Compound; Symmetry; System; Theory; Remark; Result
monoclinic SrB2O4; P21/c; for T = 600 K; DFT-r2SCAN; -; "phonon thermal conductivity 4.4 W/mK; κ_lat without phonon-isotope scattering 4.4 W/mK; κL at 100 nm grain size 3.7 W/mK; thermal diffusivity α (lattice only) 1.3 mm²/s; CV 3.40 MJ/(m³ K); mode-heat-capacity-weighted average anharmonic linewidth as a percentage of frequency 2.3"
delafossite AgCrO2; -; for T = 300 K; r²SCAN+U; -; "median mean free path of heat-carrying phonons 61 nm; median group velocity of heat-carrying phonons 4.3 km/s; median phonon scattering time for heat-carrying modes 13 ps"
orthorhombic GdInO3; -; -; DFT-r2SCAN; -; "one-dimensional rms displacement of Gd atoms at 0 K 0.033 angstrom; one-dimensional rms displacement of In atoms at 0 K 0.032 angstrom; one-dimensional rms displacement of O atoms at 0 K 0.059 angstrom"
monoclinic Ge4Te3S; P2/c; p-type conduction; HSE06 + SOC; -; "S at carrier concentration 1e+18 cm⁻³ and T = 600 K 507 μV/K; S at carrier concentration 1e+19 cm⁻³ and T = 600 K 327 μV/K; S at carrier concentration 1e+20 cm⁻³ and T = 600 K 194 μV/K; S at carrier concentration 1e+21 cm⁻³ and T = 600 K 72 μV/K"
trigonal BaRhSbO6; P312; for T = 300 K; DFT-r2SCAN; -; "force from third-order IFCs as % of that from second-order IFCs at classical thermal displacements 16; percentage of the inverse lifetime of heat-carrying phonons due to four-phonon collisions 7; percent of lattice heat conduction due to interband phonon tunneling 4"
orthorhombic In2CrTeO8; Cmmm; -; DFT-r2SCAN; -; "centroid of the In-projected phonon DOS 178 1/cm; centroid of the Cr-projected phonon DOS 311 1/cm; centroid of the Te-projected phonon DOS 252 1/cm; centroid of the O-projected phonon DOS 456 1/cm"
Mg6Ge2Si; Immm; -; DFT-r2SCAN; -; "centroid of the Mg-projected phonon DOS 219 1/cm; centroid of the Ge-projected phonon DOS 151 1/cm; centroid of the Si-projected phonon DOS 253 1/cm"
okayamalite (Ca2SiB2O7); -; -; DFT-r2SCAN; -; "one-dimensional rms displacement of Ca atoms at 0 K 0.045 angstrom; one-dimensional rms displacement of Si atoms at 0 K 0.039 angstrom; one-dimensional rms displacement of B atoms at 0 K 0.051 angstrom; one-dimensional rms displacement of O atoms at 0 K 0.052 angstrom"
NaLiY2F8; Cmcm; electrons; r²SCAN + SOC; -; "S at carrier concentration 1e+18 cm⁻³ and T = 300 K -439 μV/K; S at carrier concentration 1e+19 cm⁻³ and T = 300 K -246 μV/K; S at carrier concentration 1e+20 cm⁻³ and T = 300 K -87 μV/K; S at carrier concentration 1e+21 cm⁻³ and T = 300 K -17 μV/K"
Mg3Nb2O8; Cmce; holes; r²SCAN + SOC; The holes are so heavy that they may hop rather than move in bands, which the calculation assumes; "S at carrier concentration 1e+18 cm⁻³ and T = 600 K 792 μV/K; S at carrier concentration 1e+19 cm⁻³ and T = 600 K 594 μV/K; S at carrier concentration 1e+20 cm⁻³ and T = 600 K 395 μV/K; S at carrier concentration 1e+21 cm⁻³ and T = 600 K 197 μV/K"
orthorhombic SnO; Pmn21; for T = 600 K; r²SCAN+rVV10; -; "median speed of heat-carrying phonons along the lowest-κ direction 1.1 km/s; median lifetime of phonons carrying heat along the worst-conducting direction 40 ps"
monoclinic Mg(H2PO4)2·2H2O; P21/c; -; r²SCAN+rVV10 and r²SCAN; -; "dominant Raman mode frequency 3045 1/cm; strongest Raman peak area as % of total spectral area 18; absolute Raman scattering efficiency of the strongest line 53 ×10⁻⁹ per cm per sr; total Raman scattering efficiency 290 ×10⁻⁹ per cm per sr; average electronic contribution to the dielectric constant 2.38"